Simulation summary

clean GaN(10-10) surface, neutral Sb atom on N's site, surface cell area 1.32 nm²; RPBE//r2SCAN+rVV10 (remark: r2SCAN+rVV10 missed its lab check); energy change on moving the atom from the sixth layer to the top layer: -5.58 eV; segregation energy from the sixth to the fourth atomic layer, negative if favourable: -0.23 eV
clean InAs(110) surface, neutral P atom on As's site, surface cell area 1.57 nm²; rev-vdW-DF2//r2SCAN+rVV10 (remark: r2SCAN+rVV10 missed its lab check); energy change on moving the atom from the sixth layer to the top layer: 0.21 eV; E_seg(6→2), negative = favourable: 0.01 eV; subsurface segregation energy from layer 6 to layer 3, negative if favored: 0.03 eV; segregation energy from the sixth to the fourth atomic layer, negative if favourable: 0.00 eV
clean InAs(110), neutral Al atom on In's site, 1.57 nm² cell; RPBE//r2SCAN+rVV10 (remark: r2SCAN+rVV10 missed its lab check); energy change on moving the atom from the sixth layer to the top layer: 0.32 eV; E_seg(6→2), negative = favourable: 0.01 eV; subsurface segregation energy from layer 6 to layer 3, negative if favored: -0.02 eV; segregation energy from the sixth to the fourth atomic layer, negative if favourable: 0.00 eV